Simulation summary

Q: What does HSE06 on r²SCAN geometries give for a Ga atom (neighbours O at 1.78, 1.85, 1.86 and 1.88 Å; nearest metal Ga at 3.05 Å; 2.3 Å from the defect) at an O vacancy holding two H (charge +1; as unbonded H and H on metal; the missing O was bonded to 3 Ga; nearest metals Ga at 1.7 Å, Ga at 2.1 Å, Ga at 2.5 Å, Ga at 3.0 Å and Ga at 3.4 Å) in amorphous GaZnO_x (Ga/Zn = 5/1) (remark: a learned potential made the glass; this form is never the stable one in HSE06)?
A: The spin-up minus spin-down s-electron count in the atomic PAW sphere is -0.006 electrons, the p spin population ρ<sub>p</sub> inside the atom's PAW sphere is -0.005 electrons and the l = 2 spin population in the atom's PAW augmentation sphere is 0.006 electrons.

Q: What does rev-vdW-DF2 give for CH<sub>3</sub>CH(CH<sub>2</sub>)CH<sub>3</sub> adsorbed on the Al/Co-terminated CoAl(110) surface?
A: The q<sub>Bader</sub>(ads) is -0.59 e, the adsorption-induced work function change at a coverage of one adsorbate per 0.91 nm² is -0.65 eV and the upper end of the adsorbate's harmonic vibrational spectrum is 3007 cm⁻¹.

Task: estimate the scalar-relativistic r²SCAN result for the Rb–Lu pair (neutral atoms, isolated) (lowest-energy electronic solution found, classical scattering integral over the repulsive part of the pair potential, energy as E<sub>CM</sub>) (remark: not checked against measurements).
Answer: diffusion cross-section Q⁽¹⁾ at E = 100 eV 5.12 Å², diffusion cross-section Q⁽¹⁾ at E = 300 eV 3.19 Å², diffusion cross-section Q⁽¹⁾ at E = 1000 eV 1.78 Å² and diffusion cross-section Q⁽¹⁾ at E = 3000 eV 0.989 Å²

Q: What does r²SCAN molecular dynamics give for a recoiling O atom in disilicon dinitride oxide (200-atom sinoite supercell with a > b > c at 0 K, struck atom 2-fold coordinated by Si, momentum tilted approx. 3° from [0-10], at 100° to the direction of a bonded atom) (remark: not checked against measurements)?
A: The E<sub>stored</sub> (relaxed defects, E<sub>PKA</sub> = 13.1 eV) is 7.42 eV and the E<sub>stored</sub> (relaxed defects, E<sub>PKA</sub> = 14.3 eV) is 7.41 eV.

Q: What does DD-r²SCAN give for Os on the Ga site (Os<sub>Ga</sub>) in IGZO (P2/m, no. 10) (cation-ordered cell, minimum-energy defect configuration for every charge state) (remark: not checked against measurements)?
A: The relaxation volume in charge state +3 with the Fermi level at the valence band maximum is 15.3 Å3 and the relaxation volume in charge state +3 with the Fermi level at the conduction band minimum is 26.3 Å3.

Q: What does transition-state theory on optB88-vdW//r²SCAN+rVV10 give for the reaction O-H* + Ru(tmm)(CO)3 → O-Ru(CO)3(tmm·H)* (Ru(tmm)(CO)3 = tricarbonyl(trimethylenemethane)ruthenium) at a full inhibitor layer of octylphosphonic acid (bound by OctPO3H2 + OH* → PC8H18O3* + H2O; 0.7 per nm²) on methyl-functionalized amorphous SiO<sub>2</sub> (model of SiOCH) with 2.8 Si-CH<sub>3</sub>/nm² and 1.4 OH/nm² (10 Pa gas pressure, 1.45 nm² cell) (remark: not checked against measurements; one patch of a glass that a learned potential made; the slab may have a lower form; with estimated vibrations)?
A: The log10(k/s⁻¹) from the adsorbed state at 250 °C is -11.2.

Task: estimate the PBE0-D3(BJ)/SMD//B3LYP-D4 with no outer waters result for the aqueous conversion of [Cu(C3H4N2)(OH)(H2O)3]⁺ (square pyramidal, doublet, ligand bound by 1 ring N, protonated at ring N) to [Cu(C3H4N2)(OH)(H2O)4]⁺ (octahedral, doublet, ligand bound by 1 ring N, protonated at ring N) (balanced by liquid water; ligand, in any protonation state: imidazole) (remark: not checked against measurements).
Answer: ΔG° at 25 °C 8.6 kJ/mol

Task: estimate the ωB97M-V//ωB97X-D3(BJ) result for the gas-phase dissociation CH2FCH=CH2⁻ (in loosely held pieces) → CHFCHCH2 + H⁻ (parent molecule: 3-fluoropropene) (remark: not checked against measurements; the ion is at best metastable).
Answer: E<sub>diss</sub> at 0 K 2.53 eV